## Si(110), with one H on each top Si atom, etch step (*Si)(*SiH)2SiH + HCl(g) → (*Si)(*SiH)SiHCl + *SiH2 (HCl breaking the Si-Si chain bond), 1.25 nm² cell
transition-state theory on HSE06-D3(BJ)//r2SCAN+rVV10 with a CCSD(T) cluster correction results
remark: r2SCAN+rVV10 missed its lab check on barriers
log10 of the rate of passage through the TS in s⁻¹ per free site from the gas-phase reactant at 1 Torr and 25 °C: -29.9
log10 of the rate of passage through the TS in s⁻¹ per free site from the gas-phase reactant at 1 Torr and 250 °C: -15.6
log10 of the rate of passage through the TS in s⁻¹ per free site from the gas-phase reactant at 1 Torr and 600 °C: -7.9
log10 of the rate constant in s⁻¹ for passage from the adsorbed state through the TS at 25 °C: -22.9

## gas-phase dissociative ionization e⁻ + Fe(CO)3(CNMe) → Fe(CO)2(CNMe)⁺ + CO + 2 e⁻, CNMe: methyl isocyanide
B2GP-PLYP-D3(BJ)//ωB97X-D3(BJ) results
remark: not checked against measurements; a ground state's spin is unsure; spin-contaminated
thermochemical onset at 0 K: 7.59 eV

## 3R-InSe, interstitial Mo
r2SCAN+rVV10 results
remark: this charge state isn't settled
nearest-neighbour Mo–Se distance, charge state +3: 2.69 Å
nearest-neighbour Mo–Se distance, charge state +2: 2.69 Å
nearest-neighbour Mo–Se distance, charge state +1: 2.71 Å
nearest-neighbour Mo–In distance, charge state -1: 2.71 Å

## RuSi (space group Pm-3m, No. 221), off-center O on Ru's site
PBEsol results
remark: not checked against measurements
formation energy relative to the most stable O site in the extreme Ru-rich limit, where a native defect has zero formation energy: 0.00 eV
formation energy relative to the most stable O site in the extreme Si-rich limit, where a native defect has zero formation energy: 0.00 eV
formation energy above that of the most favorable O site, for chemical potentials at the middle of their allowed range: 0.00 eV

## a-InGaZnO (In:Ga:Zn = 1:2:1), Ga atom (neighbours O at 1.82, 1.85, 1.89 and 2.02 Å; nearest metal Ga at 2.80 Å; 2.25 Å from the defect) at an O vacancy (charge +2; the missing O was bonded to 2 Ga and 1 Zn; nearest metals Zn at 2.2 Å, Ga at 2.3 Å, Ga at 2.6 Å, Zn at 3.3 Å and Zn at 3.5 Å)
LAK ΔSCF on r2SCAN geometries results
remark: not checked against measurements; a learned potential made the glass; without the cell's charged background, about 0.2 eV higher per unit of positive charge
ΔBE(Ga 2p) relative to the Ga mean in the defect-free film: 1.13 eV

## gas-phase OH⁺ formation via e⁻ + RuF(OH) → RuF + OH⁺ + 2e⁻
B2GP-PLYP-D3(BJ)//ωB97X-D3(BJ) results
remark: not checked against measurements
thermochemical onset at 0 K: 17.05 eV

## the reaction CH3N* → CH2N* + H* on Al-terminated γ-TiAl(110)
r2SCAN+rVV10//rev-vdW-DF2 results
remark: the same calculation in rev-vdW-DF2 missed its lab check; the slab's lower magnetic state isn't used
activation energy from the adsorbed reactant: 1.04 eV

## CoSi(301) (space group P213, No. 198), outer planes as cut: Co/Co/Co/Si at depths of 0.0/0.1/0.3/0.6 Å
r2SCAN+rVV10//rev-vdW-DF2 results
remark: not checked against measurements
surface formation energy (at mid-range chemical potentials): 2.94 J/m²

## c-BP, B-site Sb, neutral charge state, defect density 1×10²⁰ cm⁻³
HSE06 (partly with r2SCAN force constants) + T-matrix and Boltzmann transport results
remark: the same calculation in r2SCAN missed its lab check; rough, as its electronic state depends on the k-points
suppression of the phonon thermal conductivity at 300 K: 75 %
added lattice thermal resistivity Δ(1/κ_L) at 300 K: 5.6 m K/kW

## methylated amorphous SiO2 (a model of SiOCH), with 2.8 Si-CH3 and 1.4 OH per nm², pentakis(dimethylamido)tantalum adsorbed on a full inhibitor layer of bis(dimethylamino)dimethylsilane (bound by SiMe2(NMe2)2 + H* → SiC4H12N* + C2H7N; 0.7 per nm²), 1.45 nm² cell, gas at 10 Pa
transition-state theory on r2SCAN+rVV10 results
remark: not checked against measurements; one patch of a glass that a learned potential made; the slab may have a lower form; with estimated vibrations
base-10 logarithm of the equilibrium fractional coverage of the intact adsorbate at 250 °C, without reactions: -9.5

## amorphous Si44O66 (SiOₓ, x = 1.5), reaction Si-O + H2O → Si-OH + H-O of one molecule with one Si-O bond, at a typical Si–O–Si linkage of 156°, breaking bond 1.63 Å, target Si bonded to 4 O, leaving O to 2 Si
r2SCAN+rVV10 results
remark: not checked against measurements; the glass is a bond-switching model
energy of the unreacted molecule adjacent to the bond vs. the isolated molecule and guest-free glass: -0.47 eV

## free-standing (10-10) film of 3 cation layers cut from hexagonal (P-3m1) La2O3, clean slab, indexed to a 3.9 × 3.9 × 6.1 Å bulk cell
HSE06 on r2SCAN+rVV10 geometries results
remark: this method missed its lab check; the k-mesh can miss a band edge
ionization energy from the bulk VBM averaged over both surfaces: 6.13 eV

## vacancy-compensated Sr-doped Hf0.5Zr0.5O2 (monoclinic, P21/c) with 6.25% Sr on cation sites and 3.12% vacancies on O sites, in-plane cell vectors of the polar phase's (111) plane scaled by +2% biaxial strain, own orientation of lowest energy, one special quasi-random Hf15Zr15Sr2O62 cell
r2SCAN+rVV10 results
remark: not checked against measurements
one third of the trace of the static dielectric tensor at fixed strain: 19.6
out-of-plane static permittivity at fixed strain, long axis about 55° and twofold axis about 55° from the film normal, with the normal inside the obtuse monoclinic angle: 20.6
one third of the trace of the optical dielectric tensor: 4.75
smallest principal component of the clamped static dielectric tensor: 16.9
intermediate principal static dielectric constant at constant strain: 20.6
largest eigenvalue of the static dielectric tensor at fixed strain: 21.4

## beta-Si3N4, Si-site Ti, defect charge q = 0, n_def = 1 × 10^20 cm^-3, orientation-averaged
r2SCAN + T-matrix and Boltzmann transport results
remark: this method missed its lab check; this method makes the pure crystal's conductivity far too high
κ_lat at 300 K with the defects modeled as pure mass disorder: 169 W/(m·K)
lattice thermal conductivity at 300 K with defect scattering from force-constant changes only: 127 W/(m·K)

## isolated neutral Sn–Os diatomic system, for the lowest state found, signed by the polarity of the osmium end
scalar-relativistic r2SCAN results
permanent dipole moment (PDM) at R = 0.4 Å: 0.77 D
permanent dipole moment (PDM) at R = 0.45 Å: 1.48 D
permanent dipole moment (PDM) at R = 0.5 Å: 1.71 D
permanent dipole moment (PDM) at R = 0.6 Å: -0.04 D
permanent dipole moment (PDM) at R = 0.7 Å: -0.92 D
permanent dipole moment (PDM) at R = 0.8 Å: -0.73 D

## cubic Y2O3 (space group Ia-3), Na on Y's site, on the 8a site with 6 O neighbours at a mean 2.28 Å
r2SCAN with HSE06 band edges + a polaron self-interaction correction results
remark: such peaks were too low in GaN
peak photon energy emitted if electron capture by the -1 charge state is radiative: 3.01 eV

## ZrO2(-111) (monoclinic, hydroxylated, terminal OH 2.3/nm², bridging OH 2.3/nm², H2O 2.3/nm²), band of the torsion of OH bonded to Zr (3 modes per cell), 1.3 nm² supercell
r2SCAN+rVV10 results
remark: not checked against measurements
out-of-plane IR intensity per cell: 0.1 km/mol

## vacant O site in amorphous In–Ga–Zn oxide (In:Ga:Zn = 2:3:1), 174-atom model no. 8, E_F = E_CBM, chemical potential from ½O2
DD-PBE0 results
remark: a learned potential made the glass; not checked against measurements; corrected for the glass's own relaxation
formation energy of the most stable site plus percolation barrier for migration, charge +2: 4.18 eV

## N-containing (011) twin boundary of NiSi (structure type MnP, N in interstitial positions), with 1.51 solute atoms per square nanometre
r2SCAN + Landauer transport results
remark: this method missed its lab check on pure metals' clean boundaries; may not be converged
additional specific resistance due to the solute: 0.030 fΩ m²
area-normalized resistance: 1.87 fΩ m²
electron reflection coefficient R (mean): 51.3 %
conductance per area from the Landauer formula: 0.2742 ×10¹⁵ S/m²

## a-InGaZnO4, 12 O atoms (those within 4 Å of the defect) at interstitial H (charge -1; as H on metal; nearest metals Ga at 1.6 Å, Ga at 2.1 Å, Zn at 3.3 Å, In at 3.3 Å and Ga at 3.3 Å)
r2SCAN results
remark: not checked against measurements; a learned potential made the glass; usually not the lowest form at this charge; without the cell's charged background, about 0.2 eV higher per unit of positive charge
average initial-state O 1s BE shift vs. the same atoms in the defect-free cell: -0.12 eV

## gas-phase oxidative addition Ir(acac)(cod) + H2O → IrH(acac)(cod)(OH), acac: acetylacetonate, cod: 1,5-cyclooctadiene
transition-state theory with Eckart tunneling on r2SCAN-D4//ωB97X-D3(BJ) results
remark: the same calculation in ωB97M-V missed its lab check on rates; may be far slower at low pressure
decadic logarithm of the reaction rate constant in cm³ per molecule per second at 100 °C in the high-pressure limit: -29.4
decadic logarithm of the reaction rate constant in cm³ per molecule per second at 200 °C in the high-pressure limit: -26.1
decadic logarithm of the reaction rate constant in cm³ per molecule per second at 300 °C in the high-pressure limit: -23.9
decadic logarithm of the reaction rate constant in cm³ per molecule per second at 400 °C in the high-pressure limit: -22.3

## interstitial H in amorphous In-Ga-Zn oxide (In:Ga:Zn = 2:1:3), mean over samples, Fermi level at the conduction band minimum, against ½H2
HSE06 (relaxed in HSE06) results
remark: a learned potential made the glass; not checked against measurements
E_form (q = +1, most stable site): -1.24 eV
formation energy at the most stable site in charge state -1 (hydride only at charge -1): 0.67 eV

## gas-phase reaction Rh(CH2CHCH2)(CO)2 + HI → RhI(CO)2 + CH3CHCH2
PBE0-D3(BJ)//ωB97X-D3(BJ) results
remark: the same calculation in ωB97M-V missed its lab check on transition metals' reaction enthalpies
heat of reaction ΔH at 298 K: -3.0 kJ/mol

## an isolated pair of neutral Sc and Pd atoms, lowest electronic state found
scalar-relativistic r2SCAN results
ΔE from the lowest to the next-lowest electronic configuration found at R = 1.2 Å: 0.38 eV
ΔE from the lowest to the next-lowest electronic configuration found at R = 1.3 Å: 0.10 eV
ΔE from the lowest to the next-lowest electronic configuration found at R = 1.4 Å: 0.15 eV
ΔE from the lowest to the next-lowest electronic configuration found at R = 1.5 Å: 0.37 eV
ΔE from the lowest to the next-lowest electronic configuration found at R = 1.6 Å: 0.55 eV
ΔE from the lowest to the next-lowest electronic configuration found at R = 1.8 Å: 0.34 eV